DFT results

Compound & Symmetry & Case & Theory & Remark & Result \\
\hline
yttrium aluminum nitride YAl3N4 & Cm & point defect Be_Al, ordered alloy, Wyckoff position 2a, coordinated by 4 N at an average distance of 1.92 Å & DD-RSH-CAM & the carriers may be the host's own; a charge may not be stable; this method missed its lab check & triple donor level (3+/2+) above Ev 0.95 eV; triple donor level (3+/2+) below Ec 3.31 eV \\
Mo-doped α-Ga2O3 (R-3c) with 3.12% of the Ga sites substituted (1.3×10²¹ cm⁻³) & - & periodic dopants in the neutral charge state, lattice vectors of the r2SCAN-relaxed undoped host, spin-orbit effects omitted & r2SCAN & not checked against measurements & computed bandgap of the undoped material 3.513 eV \\
hydroxylated anatase TiO2(001), with 4.7 terminal OH per nm² & - & C atom (in C7H18NSi, which has no bond to the surface; bonded to 3 H and Si; C-Si 1.86 Å) of reacted trimethyl(pyrrolidino)silane (turned into C7H18NSi (with H from the slab, with no bond to the surface)), coverage 0.78 per nm² & PBEsol ΔSCF on r²SCAN+rVV10 geometries & not checked against measurements; the real surface's full reconstruction is left out; other products may be lower & core-level C 1s binding-energy shift (relative to C bonded to 3 H and Si in gaseous SiMe3(NC4H8)) 1.39 eV \\
RuTi intermetallic & Pm-3m & F at a vacancy trap on the Ti sublattice, F coordinated by 1 Ru and 4 Ti, one Ru atom displaced from its own site onto the Ti sublattice & r2SCAN & rough, from a coarse k-mesh & relaxation volume ΔV_rel -1.7 Å^3 \\
dissociative ionization of gas-phase WCl5(NiPr2) by electron impact to give WCl4(NiPr2)⁺ + Cl + 2e⁻ & - & - & PBE0-D3(BJ)//ωB97X-D3(BJ) & not checked against measurements & thermochemical threshold Eth(0 K) 9.32 eV \\
Si–H bond-breaking reaction of silicon with HF in aqueous media (cluster model: SiH(SiH3)2–H) & - & no additional explicit waters, 1 M etchant, direct pathway without adduct formation & ωB97M-V/SMD//B3LYP-D4 & this method missed its lab check; the change with temperature is unreliable & ΔG‡(80 °C, largest rise from reactants or any earlier minimum) 175.1 kJ mol⁻¹; log₁₀(k_TST/s⁻¹) per bond (80 °C, [etchant] = 1 M) -13.0 \\
tungsten (W) & Im-3m & Mg randomly substituted for W, 3.0 defects per 100 lattice sites & PBEsol & - & typical nearest-neighbour Mg–Mg separation 5.35 Å; typical dNN(Mg→W) 2.75 Å; typical nearest-neighbour W–W separation 2.70 Å \\
Pt & Fm-3m & Nb on Pt's site at the coherent twin boundary on (111) & PBEsol on r²SCAN geometries & not checked against measurements; the reference site may not be converged & E_seg at the site nearest the fault plane, negative for binding -0.052 eV \\